DFT results

| Formula | Space group | System | Functional | Density of electronic states g(E) within roughly 0.2 eV on either side of the Fermi level [states/eV per atom] | Energy relative to the unstrained structure [meV/atom] | σ (uniaxial, tension positive) [GPa] |
|---|---|---|---|---|---|---|
| In₅N₂Sb₃ | No. 44 | uniaxial strain ∥ [010]: -0.8% | GGA-PBEsol | 0.246 | 0.559 | -0.816 |